First-principles data

Calculations on H2 adsorbed on a full inhibitor layer of trimethoxy(propyl)silane (bound by Si(nPr)(OMe)3 + H* → SiC5H13O2* + CH4O; 1.6 per nm²) on amorphous Ta2O5 with 4.7 OH per 100 Å² of surface (1.27 nm² of surface per supercell) with ωB97M-V//r2SCAN+rVV10 (remark: r2SCAN+rVV10 missed its lab check on layers' densities and losses; one patch of a glass that a learned potential made; the slab has a lower form) yield an adsorption energy for molecular (undissociated) adsorption, negative if favorable of -0.08 eV.
Calculations on HfCl4 adsorbed on a full inhibitor layer of benzaldehyde (bound by benzaldehyde → C7H5O* + ½ H2; 2.0 per nm²), less one molecule per cell, on bare W(110) (1.48 nm² cell) with r2SCAN+rVV10 (remark: not checked against measurements) yield an adsorption energy for molecular (undissociated) adsorption, negative if favorable of -2.98 eV.
With optB88-vdW//r2SCAN+rVV10, we obtain for Mo(CO)6 adsorbed on amorphous SiO2 with 4.1 Si-CH3 groups/nm² (1.45 nm² of surface per supercell) (remark: not checked against measurements; one patch of a glass that a learned potential made; the slab may have a lower form) an adsorption energy for molecular (undissociated) adsorption, negative if favorable of -0.70 eV.
With optB88-vdW//r2SCAN+rVV10, we obtain for MoO2Cl2 adsorbed on a full inhibitor layer of ethanol (bound by EtOH → C2H5O* + ½ H2; 5.7 per nm²) on clean Ru(0001) (1.57 nm² of surface per supercell) (remark: not checked against measurements; the adsorbed precursor is ionized, so this holds only at about one per cell) an adsorption energy for molecular (undissociated) adsorption, negative if favorable of -0.81 eV.
With optB88-vdW//r2SCAN+rVV10, we obtain for dicarbonyl(methylcyclopentadienyl)(nitrosyl)molybdenum adsorbed on a full inhibitor layer of acetic acid (bound by AcOH + OH* → C2H3O2* + H2O; 5.4 per nm²), less one molecule per cell, on amorphous Al2O3 with 7.2 OH per nm² (1.11 nm² cell) (remark: not checked against measurements; one patch of a glass that a learned potential made; the reference layer relaxed to a lower form; the slab has a lower form) an adsorption energy for molecular (undissociated) adsorption, negative if favorable of -1.14 eV.
Calculations on bis(ethylcyclopentadienyl)ruthenium adsorbed on a full inhibitor layer of (dimethylamino)trimethylsilane (bound by SiMe3(NMe2) + H* → SiC3H9* + C2H7N; 2.5 per nm²), less one molecule per cell, on amorphous HfO2 with 6.7 OH per 100 Å² of surface (1.19 nm² of surface per supercell) with r2SCAN+rVV10 (remark: not checked against measurements; one patch of a glass that a learned potential made) yield an adsorption energy for molecular (undissociated) adsorption, negative if favorable of -1.05 eV.
With HSE06-D3(BJ)//r2SCAN+rVV10, we obtain for bis(cyclopentadienyl)ruthenium adsorbed on OH-terminated a-WO3 (4.1 OH/nm²) as a model for tungsten native oxide (1.46 nm² of surface per supercell) (remark: not checked against measurements; one patch of a glass that a learned potential made) an adsorption energy for molecular (undissociated) adsorption, negative if favorable of -0.90 eV.
Calculations on MoOF4 adsorbed on TiN(111) capped by 1 ML O in the next-layer N positions, with one in three O bearing H (0.93 nm² of surface per supercell) with optB88-vdW//r2SCAN+rVV10 (remark: not checked against measurements; crowded by its periodic images; the adsorbed molecule is an ion) yield an adsorption energy for molecular (undissociated) adsorption, negative if favorable of -1.57 eV.
With HSE06-D3(BJ)//r2SCAN+rVV10, we obtain for tetrakis(dimethylamido)hafnium adsorbed on a full inhibitor layer of acetylacetone (enol) (bound by Hacac + OH* → C5H7O2* + H2O; 2.0 per nm²), less one molecule per cell, on amorphous TiO2 with 4.1 OH per 100 Å² of surface (1.46 nm² of surface per supercell) (remark: not checked against measurements; one patch of a glass that a learned potential made) an adsorption energy for molecular (undissociated) adsorption, negative if favorable of -1.86 eV.
With ωB97M-V//r2SCAN+rVV10, we obtain for H2 adsorbed on a full inhibitor layer of hexafluoroacetylacetone (enol) (bound by Hhfac + NH2* → C5HO2F6* + NH3; 1.7 per nm²) on a-Si3N4 with an areal density of 4.3 per nm² for NH2 and 4.3 per nm² for NH (1.16 nm² of surface per supercell) (remark: r2SCAN+rVV10 missed its lab check on layers' densities and losses; one patch of a glass that a learned potential made; the slab has a lower form) an adsorption energy for molecular (undissociated) adsorption, negative if favorable of -0.07 eV.
Calculations on MoO2Cl2 adsorbed on a full inhibitor layer of butanal (bound by butanal → C4H7O* + ½ H2; 5.9 per nm²), less one molecule per cell, on bare Mo(110) (1.54 nm² cell) with rev-vdW-DF2//r2SCAN+rVV10 (remark: not checked against measurements; the adsorbed precursor is ionized, so this holds only at about one per cell) yield an adsorption energy for molecular (undissociated) adsorption, negative if favorable of -0.64 eV.
With rev-vdW-DF2//r2SCAN+rVV10, we obtain for butanethiol adsorbed on Si0.5Ge0.5(100), with OH on each dimer's Si and H on its Ge, on alternate sides of the row (1.22 nm² cell) (remark: not checked against measurements; one random arrangement of the alloy) an adsorption energy for molecular (undissociated) adsorption, negative if favorable of -0.64 eV.